With r²SCAN, we obtain for trigonal Ag1 Bi2 Pt1 (P-3m1, no. 164) a density of states within about 0.2 eV of the Fermi level of 0.341 states/eV per atom and a mean Fermi velocity of 7.874 10⁵ m/s.

With SG4, we obtain for orthorhombic In2 Mg1 Ru1 (Cmcm, no. 63) a density of states within about 0.2 eV of the Fermi level of 0.312 states/eV per atom.